Computed values

crystal	space group	case	theory	remark	result	measured
YHfZr3AlN2	P3m1	at 5 GPa	DFT (PBEsol)	-	volumetric strain -3.805 %	-
orthorhombic As₂Ga₃P	Pmm2	ε_biax = +2% in the (100) plane	PET-OMat-S (machine-learned potential)	-	energy difference ΔE with respect to the unstrained lattice 7.883 meV/atom; average in-plane stress (σxx + σyy)/2 (tensile > 0) 2.704 GPa	-
tetragonal ordered PbZr₀.₅Ti₀.₅O₃	P4/mmm	-	PBE0	-	calculated smallest valence-to-conduction band gap at the same k-point 4.058 eV	-
orthorhombic GeMg₂Na₂Se	Pmm2	-	SevenNet-l3i5 (machine-learned potential)	doubtful: it relaxed to a cell whose proportions differ from the given one's by over 8%	average volume per atom 27.6 Å³/atom	-
rhombohedral Sb₂Te₃	R3̄m	ε_biax = +3% in the (0001) plane	PBE+D3(BJ)	-	(0001) out-of-plane strain -3.197 %	-
orthorhombic intermetallic Ni₃Fe	Pmmn	under +3% shear between [100] and [001]	DFT (PBEsol)	-	magnetic moment per atom 1.12 Bohr magnetons per atom	unstrained Ni3Fe (Cu3Au type, Pm-3m): saturation moment per atom 1.2 μB (0 K, ordered state)
hexagonal BP	P6₃/mmc	-	DFT (LDA)	-	DOS within ~0.2 eV of EF 0.264 states/eV per atom; average Fermi velocity 10.32 10⁵ m/s	-
cubic GeO₃Zr	Pm3̄m	fixed SnZrO₃ cell	DFT (PBE)	-	calculated electronic band gap 1.39 eV	-
orthorhombic Br₂F₂Ti	Cmmm	ε_biax = -2% in the (010) plane	DFT (LDA)	-	average volume per atom 22.0 Å³/atom	-
rhombohedral TlBiSe₂ (thallium bismuth selenide)	R3̄m	fixed TlBiS₂ cell	DFT (r2SCAN)	doubtful: so small a gap may close between the k-points	calculated electronic band gap 0.05 eV	-
monoclinic ordered Hf₀.₁₂₅Ti₀.₈₇₅N	P2/m	(100) in-plane biaxial strain of -1.5%, no out-of-plane cell relaxation	DFT (LDA)	-	DOS within ~0.4 eV of EF 0.366 states/eV per atom; energy difference ΔE with respect to the unstrained lattice 10.59 meV/atom; average in-plane stress (σxx + σyy)/2 (tensile > 0) -12.39 GPa	-
FePtNi6	P4/mmm	+3.38% shear strain between [100] and [001]	DFT (PBEsol)	-	mean NN distance 2.439 angstrom; shortest bond length from Ni to its first coordination sphere 2.410 angstrom; maximum first-shell Ni–neighbour separation r_max 2.612 angstrom	-